DFT (r2SCAN) predicts that LiY4AgO8 [Cmmm] has a mh* (∥ c) of 1.3 m_0, an effective hole mass parallel to a of 1.3 m_0 and a hole mass along the b-axis of 3.7 m_0. r2SCAN+U predicts that ZnAlVO4 [Imma] has a hole mass along the b-axis of 6.9 m_0 and an effective hole mass parallel to a of 7.4 m_0. DFT (r2SCAN) gives Ba2ThO4 [Pbam] an effective hole mass parallel to a of 4.7 m_0, a mh* (∥ c) of 7.7 m_0 and a hole mass along the b-axis of 8.2 m_0. r2SCAN+U predicts that ScCrNbO6 [P-31c] has a mh* (ab plane) of 11 m_0 and a mh* (∥ c) of 5.4 m_0. DFT (r2SCAN) gives Na2SbF6 [P42/mnm] a mh* (ab plane) of 5.7 m_0 and a mh* (∥ c) of 8.4 m_0. r2SCAN+rVV10 predicts that SrCa2PbBr8 [P2/m] has a hole effective mass along a direction 16° from [101] of 0.66 m_0, a hole mass along the b-axis of 1.5 m_0 and a hole effective mass along a direction 19° from [10−1] of 2.8 m_0. r2SCAN+rVV10 predicts that C20H20Br4I2N4 [P-1] has a hole effective mass at 4° from the normal to the ac plane of 2.8 m_0, a hole effective mass along a direction 24° from [101] of 4.1 m_0 and a valence-band hole effective mass at an angle of 18° to c of 28 m_0. r2SCAN+U predicts that KMnF4·H2O [C2/c] has a hole effective mass along a direction 5° from [101] of 10 m_0. DFT (r2SCAN) gives KBa2RhH8 [P-3m1] a mh* (ab plane) of 0.54 m_0 and a mh* (∥ c) of 0.76 m_0. r2SCAN+rVV10 gives KSb [P21/c] a hole mass along the b-axis of 0.98 m_0, a hole effective mass along a direction 16° from [10−1] of 3.1 m_0 and a hole effective mass along a direction 21° from [101] of 8.2 m_0. r2SCAN+rVV10 gives KTlIn2Cl8 [I-4] a mh* (ab plane) of 3.5 m_0 and a mh* (∥ c) of 12 m_0. DFT (r2SCAN) gives Sb3O4F [P21/c] a hole mass along the b-axis of 1.3 m_0, a mh* (12° from a*) of 1.4 m_0 and a valence-band hole effective mass at an angle of 12° to c of 6.2 m_0.